First-principles data

Q: What does DFT-PBEsol give for tetragonal MnRh4In3 (P4/mmm)?
A: The electron-phonon coupling strength in the minority spin channel is 0.071 and the spin-resolved λtr for the minority channel is 0.073.

Q: What does r2SCAN+U and HSE06 give for trigonal NiPtF6 (P-31c)?
A: The low-frequency dielectric constant is 5.

Q: What does HSE06 with spin–orbit coupling give for conduction electrons in hexagonal La3CuSiS7 (P6_3)?
A: The highest power factor normalised by the relaxation time at room temperature is 6.8 ×10¹⁰ W/(m K² s), the highest power factor normalised by the relaxation time at 600 K is 13 ×10¹⁰ W/(m K² s) and the highest power factor normalised by the relaxation time at 900 K is 17 ×10¹⁰ W/(m K² s).

Task: estimate the r2SCAN and r2SCAN+rVV10 result for monoclinic iridium tribromide (IrBr3) (C2/m).
Answer: low-frequency dielectric constant 6